monoclinic HfO2 (P21/c), Ca on Hf's site next to Ti on Hf's site, charge -1, spin 1/2, about C1 symmetry, nucleus: Hf with 7 O at 2.02 to 2.28 Å, 2.15 Å from the atom with the most spin by DD-PBE0 on HSE06 geometries (remark: this charge is never the stable one; the isotropic part lacks core polarization) => isotropic ¹⁷⁷Hf hyperfine coupling a -9.15 MHz, axial ¹⁷⁷Hf hyperfine coupling b (A∥ = a + 2b) 1.00 MHz
ordered Hf0.5Zr0.5O2 (Pc), W_Hf–v_O complex, polar orthorhombic phase, Hf and Zr in alternate (001) planes, charge -1, spin 1/2, on the O site with 1 Hf and 2 Zr at a mean 2.11 Å, about C1 symmetry, nucleus: Hf with 7 O at 2.04 to 2.25 Å, 3.43 Å from the atom with the most spin by r²SCAN on HSE06 geometries (remark: hardly checked against measurements for such a metal; this charge is never the stable one; the ground state is unsure; the isotropic part lacks core polarization) => isotropic ¹⁷⁷Hf hyperfine coupling a 17.2 MHz, axial ¹⁷⁷Hf hyperfine coupling b (A∥ = a + 2b) 0.40 MHz
tetragonal HfSiO4 (hafnium orthosilicate) (I4_1/amd), Si_Hf–Si_Hf complex, charge +1, spin 1/2, about C1 symmetry, nucleus: Hf with 8 O at 2.11 to 2.28 Å, 4.55 Å from the atom with the most spin by DD-PBE0 on HSE06 geometries (remark: the isotropic part lacks core polarization) => isotropic ¹⁷⁷Hf hyperfine coupling a -1.26 MHz, axial ¹⁷⁷Hf hyperfine coupling b (A∥ = a + 2b) 0.05 MHz